DFT results

MACE-MPA-0 (machine-learned potential) gives the (110) facet of Ba$_3$Mg$_2$ (P4/mmm, #123) (9.1 Å thick) a surface energy of 0.3 J/m².
HSE06 hybrid DFT predicts that the (100) surface of Mg2ScZn (I4/mmm) (4.5 Å film) has a work function of 3.6 eV.
r2SCAN meta-GGA gives the (100) surface of BaPdO3 (C2/m) (4.9 Å film) an electron affinity of 2.2 eV.
HSE03 predicts that MoSiGe (P3212) has a median energy of the optical transitions of 3.071 eV.